Calculated properties

Compound & Symmetry & System & Method & Remark & Zn acceptor level above the valence band maximum [eV] & Deepest defect level measured from the nearest band edge [eV] \\
\hline
Mg$_3$AcSb$_3$ & R-3, no. 148 & Zn$_{Ac}$ center & a hydrogen-like model (on r2SCAN+rVV10's band mass) & a hydrogen-like estimate & 0.02 & 0.02 \\
Al$_2$Te$_2$Se & Cc, no. 9 & Zn$_{Al}$ center & r2SCAN+rVV10, against HSE06's band edges & - & 0.51 & 0.51 \\